Calculated properties

Pt₅AlSb [P4/mmm, No. 123] / DFT (r2SCAN) / density: 16.30 g/cm³ / energy above competing phases: 114 meV/atom / cohesive energy: 5.39 eV/atom / states at Fermi level: 0.16 per eV per atom